DFT results

PBEsol predicts that the silver tin antimonide Ag₂SnSb (R3m, no. 160) has a D(E) averaged from about 0.2 eV below to about 0.2 eV above E_F of 0.399 states/eV per atom, an average v_F of 8.712 10⁵ m/s, an intraband plasma frequency ω_p (isotropic average) of 6.171 eV, an intraband plasma energy for polarisation parallel to the basal plane of 5.758 eV, a ħω_p,c of 6.923 eV and a direction-averaged ρλ of 12.48 10⁻¹⁶ Ω m².
HSE12s gives MgPdCuGa intermetallic (F4̄3m, no. 216) a mean atomic volume of 15 A^3/atom.
HISS gives α-titanium a D(E) averaged from about 0.2 eV below to about 0.2 eV above E_F of 0.508 states/eV per atom and an average v_F of 4.546 10⁵ m/s.
HSE06 gives the barium copper oxide BaCu₂O₂ (I4₁/amd, no. 141) (remark: without LO-TO splitting) a top zone-centre optical mode of 608 cm-1.
HSE12 gives WPt2 (Immm) (+1% biaxial strain in the (001) plane) (remark: without LO-TO splitting) a top zone-centre optical mode of 197 cm-1.
PBEsol predicts that Hf2ZrRh (P4/mmm) (-0.8% uniaxial strain along [110]) has a D(E) averaged from about 0.2 eV below to about 0.2 eV above E_F of 0.896 states/eV per atom, an average v_F of 3.588 10⁵ m/s, a strain energy per atom of 0.546 meV atom⁻¹ and an axial stress under uniaxial loading (tensile positive) of -1.100 GPa.
LAK predicts that ordered Hf₀.₅Ti₀.₅N (P3̄m1, no. 164) has a formation enthalpy of -1.7 eV/atom.
r²SCAN-L gives VSi2 (Cmcm) a D(E) averaged from about 0.2 eV below to about 0.2 eV above E_F of 0.502 states/eV per atom.
r2SCAN predicts that Y₂SbTe (R3̄m, no. 166) has a D_calc of 5.969 g/cc, an average nearest-neighbor distance of 3.072 Å, an a of 4.376 Å, a c-axis lattice parameter of 21.50 Å and an average Sb-site bond length (6 nearest neighbors) of 3.045 Å.
optPBE-vdW predicts that Ti₄RuAg intermetallic (P4/mmm, no. 123) has a mean atomic volume of 16 A^3/atom.
OFR2 gives PbTiAlSnO₆ (Pm, no. 6) a formation enthalpy of -2.2 eV/atom.
r2SCAN predicts that the lithium copper oxide LiCu₃O₂ (P2, no. 3) has an average electron effective mass of 1.18 m0.
PET-OMAD-S (machine-learned potential) predicts that Na2CaPbBr6 (R3) has a shear modulus (VRH average) of 7.18 GPa, a Young's modulus (Voigt–Reuss–Hill average) of 19.30 GPa, an elastic modulus C11 of 29.47 GPa, an elastic modulus C12 of 16.23 GPa, an elastic modulus C13 of 16.92 GPa and an elastic modulus C33 of 27.18 GPa.
PBEsol gives Ba2Mg2Se3S (Pmm2) a static k value of 14.
HSE06 gives Cs3Ga3SbAs2H3 (R3) a mean atomic volume of 26 A^3/atom.
AM05 gives the rubidium technetium fluoride RbTcF₆ (Fm3̄m, no. 225) a mean atomic volume of 26 A^3/atom.
rev-vdW-DF2 gives MgLaPt2Zn2 (P-3m1) a formation enthalpy of -0.8 eV/atom.
PBEsol gives Si₂C₃ (I4̄m2, no. 119) (remark: without LO-TO splitting) a top zone-centre optical mode of 1009 cm-1.
PET-OMat-S (machine-learned potential) predicts that the cadmium indium gallium telluride CdInGaTe₄ (I4̄, no. 82) has a formation enthalpy of -0.4 eV/atom.
BEEF-vdW gives ordered Ta₀.₇₅Nb₀.₂₅VAl (Pmm2, no. 25) a mean atomic volume of 16 A^3/atom.
r2SCAN predicts that L12 Pd₃Au (Pm3̄m, no. 221) has a mean atomic volume of 16 A^3/atom.
MS0 gives the scandium iridium gold boride ScIr₂AuB₂ (Cmmm, no. 65) a D(E) averaged from about 0.2 eV below to about 0.2 eV above E_F of 0.331 states/eV per atom.
rVV10 gives the yttrium tantalum selenide Y₃TaSe₇ (Cmcm, no. 63) (remark: doubtful: it includes the strain energy of another functional's geometry) a formation enthalpy of -1.4 eV/atom.
HSE06 predicts that the scandium ruthenium boride ScRu₃B₂ (P6/mmm, no. 191) has a lowest ω_opt(Γ) (< 0 if imaginary) of -111.1 cm-1.